Simulation summary

MS2 predicts that rhombohedral CsKBrI [R3m, rhombohedral] has a V/N of 47 A^3/atom.
HSE06 gives monoclinic ordered InSb$_{0.75}$P$_{0.25}$ [Cm, monoclinic] (uniaxial strain ∥ [001]: -1%) an E$_{strain}$ of 0.865 meV/atom and a tension-positive uniaxial stress of -0.801 GPa.
PBEsol gives Cd7ZnTe8 [P3m1] a bulk elastic modulus of 42 GPa.
HSE06 predicts that ZrNbRe2 [P4/mmm] (+3.38% shear strain between [100] and [001]) has a frequency of the lowest Γ-point optical mode (negative values denote imaginary frequencies) of 127.6 1/cm.